{"formula": "bare Mo(110)", "case": "surface Mo atom (bonded to 10 Mo, and to Cl of the adsorbate; level with the adsorbate-free surface's top heavy atom; one of 6 alike) beside reacted SiMeCl3 (split into CH3Si (on Mo) and 3 × Cl (on Mo)), coverage 0.89 per nm²", "xc": "r2SCAN ΔSCF on r2SCAN+rVV10 geometries", "remark": "its lab check passed, but had no case like this; other products may be lower", "Mo 3d5/2 core-level binding energy relative to E_F (calibrated against one experimental peak) [eV]": 227.72, "binding energy offset of the molybdenum 3d5/2 photoemission peak from the substrate's own peak [eV]": -0.17, "ΔBE_initial(Mo 3d5/2) vs. substrate peak [eV]": -0.02, "final-state contribution to the Mo 3d5/2 core-level shift relative to the substrate peak [eV]": -0.15}